With optB88-vdW//rev-vdW-DF2, we obtain for P2(ads) on RuAl(100) with Al termination (remark: the same calculation in rev-vdW-DF2 missed its lab check) a ΔE_form (ref. PH3(g) and H2(g)) of -1.51 eV.
Calculations on the SF2 + O⁻ channel of DEA to gaseous SOF2 with ωB97M-V//ωB97X-D3(BJ) (remark: not checked against measurements) yield a reaction threshold energy from thermochemistry at 0 K of 4.02 eV.
Calculations on the band of the O-H stretch of hydrogen-bonded OH2 bonded to Hf (3 modes per cell) on hydroxylated (-111) surface of monoclinic HfO2 with 2.3 terminal OH/nm², 2.3 bridging OH/nm² and 2.3 H2O/nm² (1.3 nm² surface cell) with r²SCAN+rVV10 yield an average length of the stretching bonds of 1.012 angstrom, a longitudinal Cartesian force constant between the bonded atoms of 29.6 eV/Å² and a dHB(H···O) of 1.64 angstrom.
Calculations on F-43m SiGe containing 7.3×10²⁰ cm⁻³ of Pb_Ge defects (3.12% of Ge sites) (ordered alloy phase, periodic dopants in the neutral charge state, undoped r2SCAN lattice vectors, spin-orbit effects omitted) with TASK on r²SCAN geometries (remark: not checked against measurements) yield an energy separation of the L valley from the lowest conduction band minimum in the undoped crystal of 0.541 eV and a doping-induced shift of the L valley relative to the conduction band edge of 0.009 eV.